Calculated properties

With r²SCAN+rVV10, we obtain for PrBiSe2 (space group R-3m) a bulk modulus B of 44 GPa. Calculations on HoIrSi2 (holmium iridium silicide) (space group Cmcm) with r2SCAN meta-GGA yield a bulk modulus B of 145 GPa. With HSE06 hybrid DFT, we obtain for Ca2LuRuO6 (space group P21/c) a calculated minimum direct band gap of 2.62 eV. Calculations on K4Ti2(O2)2F8·H2O (space group C2/c) with BSE on r²SCAN yield an O K-edge linear dichroism of 15.00 Mb and a BSE depth of the lowest-energy O K-edge XAS peak below the CBM of 4.3 eV. With r²SCAN+U, we obtain for a (1 0 1) slab of Sr2NiMoO6 (strontium nickel molybdenum oxide) (space group I4/m) a surface formation energy of 1.19 J m⁻². With HSE06 hybrid DFT, we obtain for Mo3Zn2N (molybdenum zinc nitride) (space group P4132) a formation energy of -0.13 eV per atom. Calculations on La2Sc2O5 (space group Imma) with r2SCAN meta-GGA yield a mean absorption cross section per unit volume of a small sphere in water at wavelengths from 400 to 700 nm of 8.0 μm² per μm³. With r2SCAN meta-GGA, we obtain for Sc4S3 (space group Cmmm) a r2SCAN square-wire resistivity ρ (w = 8 nm, T = 300 K, any SOC correction included) of 57.9 μΩ·cm, a r2SCAN Drude scattering time τ of electrons at 300 K, including any SOC correction of 12.0 fs, a phonon contribution to the resistivity at 77 K from Ziman's formula with the r2SCAN functional and any spin-orbit coupling (SOC) correction of 5.81 μΩ·cm, an unscreened plasma frequency (r2SCAN, spin-orbit corrected where applicable) of 2.92 eV, a r2SCAN phonon-limited temperature coefficient of resistivity α at 300 K with any correction for spin-orbit coupling of 0.382 % per K and a r2SCAN electrical resistivity anisotropy ratio (max/min, including any SOC correction) of 1.83. With r2SCAN meta-GGA, we obtain for Cu2Ga2Te3Se (space group C2) an ion-clamped dielectric constant (r²SCAN) of 11.16. With r²SCAN+U, we obtain for a (0 0 1) slab of InMoO3 (indium molybdenum oxide) (space group P-1) a surface formation energy of 0.74 J m⁻². With r²SCAN+rVV10, from the optical spectrum, we obtain for Ti2Ni2Sn (space group P42/mnm) a Drude plasma frequency of 1.95 eV. Calculations on LuAP (LuAlO3) with r²SCAN with independent particles and HSE06's gap, at long wavelengths yield a long-wavelength birefringence in the independent-particle approximation of 0.030 and a n(0) (IPA) of 1.92. When it is measured, the refractive index is 1.94 (298 K, Ce-activated). Calculations on BaMg10Ag2 intermetallic (space group Fmmm) with r2SCAN meta-GGA yield a theoretical density of 3.20 g/cm3, an energy above the lowest-energy combination of other phases of 38 meV/atom, an E_coh per atom of 2.01 eV per atom and a total DOS at the Fermi energy of 0.57 per eV per atom. Calculations on Sr2Ta2O7 (strontium tantalum oxide) (space group Cmcm) with r2SCAN meta-GGA yield a bulk modulus B of 141 GPa. With Boltzmann equation in r²SCAN, we obtain for YAuO2 (yttrium gold oxide) (space group P63/mmc) a Wigner coherence term as a fraction of the total lattice thermal conductivity at 300 K (r2SCAN, Boltzmann transport) of 1.68 %, a κL anisotropy (max/min) at 300 K from the r²SCAN phonon BTE of 1.01, a smallest principal value of the lattice thermal conductivity tensor at 300 K from the Boltzmann transport equation with r²SCAN of 8.93 W/m·K, a ⟨Γ/ω⟩ (phonon BTE, r2SCAN, 300 K) of 2.72 % and an average κL (r2SCAN, 300 K) of 9.01 W/m·K. With HSE06+D3, we obtain for Bi2Te3 (space group R-3m) a total magnetic moment per atom of 0.00 μB/atom. Calculations on a (0 0 1) slab of LiTiO(AsO4) (space group Pnma) with r2SCAN meta-GGA yield a surface formation energy of 0.64 J m⁻². Calculations on CuAlTe2 (copper aluminum telluride) (space group I-42d) with r²SCAN+rVV10 yield a LTC in the direction of easiest heat flow at 300 K from the phonon Boltzmann equation at the r2SCAN level of 11.14 W/m·K. Calculations on ordered Zr0.25Ti0.75N (space group Pm-3m) with anisotropic Eliashberg theory in PBEsol yield a Tc (aniso. Eliashberg) of 11.4 K. Calculations on SrAg2In3 intermetallic (space group C2/m) with r2SCAN meta-GGA yield a shear modulus μ of 21 GPa and a Young's modulus E of 56 GPa. With r2SCAN meta-GGA, we obtain for K2BaBi3O9 (potassium barium bismuth oxide) (space group P-3m1) a calculated band gap of 0.00 eV. Calculations on clinopyroxene CaNiGe2O6 with r²SCAN+U (remark: without scattering by spins) yield a BTE-calculated LTC along the a axis at 300 K using r2SCAN+U of 5.30 W/m·K, a b-axis κL at 300 K from the phonon BTE with r2SCAN+U of 4.61 W/m·K, a c-axis lattice thermal conductivity at 300 K from the Boltzmann transport equation with r2SCAN+U of 7.19 W/m·K, a lattice thermal conductivity along the most conductive direction at 300 K (BTE, r2SCAN+U) of 7.40 W/m·K and a r2SCAN+U BTE mean phonon thermal conductivity at 300 K neglecting phonon-isotope scattering of 5.82 W/m·K. Calculations on ScMo intermetallic (space group Pm-3m) with r2SCAN meta-GGA yield a largest atomic magnetic moment of 1.36 μ_B, a magnetization of 0.00 T, a magnitude of the spin polarisation of the Fermi-level density of states of 0.00 % and a magnetic energy difference ΔE = E_other − EFM (lowest-energy other order) of -16 meV per magnetic atom. Calculations on a (2 1 0) slab of Ca3SbN (space group Pm-3m) with r²SCAN+rVV10 yield a surface formation energy of 1.25 J m⁻².